DFT results

A neutral O vacancy (Vac(O)) (site 1 of 3) in orthorhombic Ta3VO8 [Cmmm, orthorhombic] (24-atom cell, from the pure elements) was studied in WC (remark: doubtful: it includes the strain energy of another functional's geometry), where its defect formation enthalpy ΔH_f equals 6.28 eV.
A neutral Ge vacancy (V(Ge)) (next to 4 Ge) in trigonal SiGe [P3m1, trigonal] (24-atom cell, Ge-rich) was studied in r²SCAN+rVV10 (remark: doubtful: it includes the strain energy of another functional's geometry), where its defect formation enthalpy ΔH_f equals 3.03 eV.
A neutral P vacancy (V(P)) (site 3 of 3) in orthorhombic In2PAs [Pmm2, orthorhombic] (24-atom cell, from the pure elements) was studied in DFT (PBE), where its defect formation enthalpy ΔH_f equals 2.07 eV.
Within DFT (PBEsol), a neutral Rb-on-K antisite in KRb2Au3Sb2 [R-3m] (32-atom cell, from the pure elements) (remark: doubtful) is found to have a defect formation enthalpy ΔH_f of -0.12 eV.
A neutral Sn vacancy (V(Sn)) in trigonal ZrSnSe4 [P-3m1, trigonal] (24-atom cell, from the pure elements) was studied in PET-MAD-S 1.6+D3(BJ) (machine-learned potential), where its defect formation enthalpy ΔH_f equals 3.30 eV.
A neutral Te-on-Bi antisite in a sheet of BiSbTe3 (20-atom cell, from the pure elements) was studied in PW91 (remark: doubtful: it includes the strain energy of another functional's geometry), where its defect formation enthalpy ΔH_f equals 1.21 eV.
A neutral F interstitial defect (F(i)) in cubic spinel zinc indate (28-atom cell, from the pure elements) was studied in DFT (PBEsol), where its defect formation enthalpy ΔH_f equals 0.56 eV.
Within MACE-MPA-0 (machine-learned potential), a neutral O interstitial in Lu2Si2O7 [C2/m] (33-atom cell, from the pure elements) is found to have a defect formation enthalpy ΔH_f of 1.48 eV.
A neutral O interstitial in CaAu5 [F-43m] (24-atom cell, Ca-rich) was studied in PBE+D4 (remark: doubtful: it includes the strain energy of another functional's geometry), where its defect formation enthalpy ΔH_f equals -0.31 eV.
Within DFT (PBE), a neutral Li vacancy (V(Li)) (next to 8 Li) in cubic lithium antimonide (32-atom cell, Li-rich) is found to have a defect formation enthalpy ΔH_f of 0.89 eV.
A neutral native Ga interstitial (Ga(i)) in trigonal Ga4TeSe2S [P3m1, trigonal] (48-atom cell, from the pure elements) was studied in PBE+D3(BJ) (remark: doubtful), where its defect formation enthalpy ΔH_f equals 1.45 eV.
A neutral Cd vacancy (V(Cd)) (next to 9 Cd and 3 Sn) in rhombohedral Cd5Sn [R32, rhombohedral] (24-atom cell, Sn-rich) was studied in DFT-LDA (remark: doubtful: it includes the strain energy of another functional's geometry), where its defect formation enthalpy ΔH_f equals 0.26 eV.
Within DFT (PBEsol), a neutral H interstitial defect (H(i)) in trigonal Si2GeSn [P3m1, trigonal] (36-atom cell, from the pure elements) (remark: doubtful: it includes the strain energy of another functional's geometry) is found to have a defect formation enthalpy ΔH_f of 0.86 eV.
Neutral antisite Al on the Pd sublattice (Al(Pd)) (next to 6 Al, 2 Pd and 4 Sc) in tetragonal Sc2Pd3Al3 [P-4m2, tetragonal] (32-atom cell, from the pure elements) was studied in DFT (PBEsol), where its defect formation enthalpy ΔH_f equals 0.26 eV.
A neutral native N interstitial (N(i)) in trigonal YScGaN3 [P3m1, trigonal] (under -3% of biaxial strain in the (0001) plane, 24-atom cell, from the pure elements) was studied in DFT (PBEsol) (remark: doubtful: it includes the strain energy of another functional's geometry), where its defect formation enthalpy ΔH_f equals 2.95 eV.
Within PET-OMAD-S (machine-learned potential), a neutral In vacancy (site 2 of 2) in InSb-IV [Cmcm] (24-atom cell, In-rich) is found to have a defect formation enthalpy ΔH_f of 0.63 eV.
Neutral antisite W on the Nb sublattice (W(Nb)) in orthorhombic NbW2Si6 [C222, orthorhombic] (36-atom cell, from the pure elements) was studied in DFT (PBEsol), where its defect formation enthalpy ΔH_f equals 0.90 eV.
Within DFT (PBE), a neutral N vacancy (V(N)) (site 1 of 2) in orthorhombic Ti4CN3 [Cmmm, orthorhombic] (32-atom cell, from the pure elements) is found to have a defect formation enthalpy ΔH_f of 2.22 eV.
A neutral Mg vacancy (next to 1 Al, 1 Bi and 10 Mg) in Mg14AlBi [P-6m2] (32-atom cell, from the pure elements) was studied in PET-MAD-S 1.6 (machine-learned potential), where its defect formation enthalpy ΔH_f equals 0.75 eV.
Within r2SCAN meta-GGA, a neutral W vacancy (V(W)) in tetragonal WTaO4 [P-421m, tetragonal] (24-atom cell, from the pure elements) is found to have a defect formation enthalpy ΔH_f of 0.06 eV.
Within PET-OMat-S (machine-learned potential), a neutral Ru vacancy (V(Ru)) (next to 4 Al and 4 Ru) in cubic Ru3Al [Fm-3m, cubic] (32-atom cell, Al-rich) is found to have a defect formation enthalpy ΔH_f of 0.69 eV.
A neutral S vacancy (site 3 of 7) in W2Mo2S7Se [Pm] (24-atom cell, from the pure elements) was studied in DFT (PBE) (remark: doubtful: it includes the strain energy of another functional's geometry), where its defect formation enthalpy ΔH_f equals 2.93 eV.
A neutral O vacancy (V(O)) (next to 1 Ge and 2 Sn) in monoclinic SnGeO4 [P2/c, monoclinic] (24-atom cell, from the pure elements) was studied in DFT (PBEsol), where its defect formation enthalpy ΔH_f equals 4.06 eV.
Within DFT (PBE), a neutral Zr vacancy (V(Zr)) in monoclinic ZrTi3Si4 [Pm, monoclinic] (32-atom cell, from the pure elements) is found to have a defect formation enthalpy ΔH_f of 3.61 eV.
A neutral N vacancy (V(N)) (next to 6 In) in cubic ScIn3N4 [Pm-3m, cubic] (32-atom cell, from the pure elements) was studied in DFT-LDA (remark: doubtful: it includes the strain energy of another functional's geometry), where its defect formation enthalpy ΔH_f equals 2.01 eV.
Within DFT-LDA, neutral antisite Al on the Ga sublattice (Al(Ga)) (site 1 of 3) in trigonal Ga3AlAs4 [P3m1, trigonal] (32-atom cell, from the pure elements) (remark: doubtful) is found to have a defect formation enthalpy ΔH_f of -0.35 eV.
A neutral native O interstitial (O(i)) in monoclinic MgZn2O3 [Cm, monoclinic] (36-atom cell, from the pure elements) was studied in MACE-MPA-0 (machine-learned potential), where its defect formation enthalpy ΔH_f equals 1.23 eV.
Within PET-OMAD-S+D3(BJ) (machine-learned potential), a neutral S interstitial in Hf2SSe3 [P3m1] (under -2% of biaxial strain in the (0001) plane, 24-atom cell, from the pure elements) is found to have a defect formation enthalpy ΔH_f of 1.12 eV.
A neutral N vacancy (V(N)) (next to 1 Mo and 3 W) in trigonal WMoN2 [P3m1, trigonal] (36-atom cell, from the pure elements) was studied in DFT (PBEsol), where its defect formation enthalpy ΔH_f equals 1.49 eV.
A neutral Ag vacancy (V(Ag)) (next to 8 Ag and 4 Sn) in tetragonal Ag6InSn [P4/mmm, tetragonal] (32-atom cell, from the pure elements) was studied in DFT (PBE) (remark: doubtful: it includes the strain energy of another functional's geometry), where its defect formation enthalpy ΔH_f equals 0.26 eV.
Within r2SCAN meta-GGA, a neutral B interstitial defect (B(i)) in delta-tungsten mononitride [P-6m2, hexagonal] (36-atom cell, W-rich) (remark: doubtful: it includes the strain energy of another functional's geometry) is found to have a defect formation enthalpy ΔH_f of 3.15 eV.
Within SevenNet-l3i5 (machine-learned potential), a neutral Ti-on-Nb antisite in TiNbO4 [P-421m] (24-atom cell, from the pure elements) is found to have a defect formation enthalpy ΔH_f of -1.87 eV.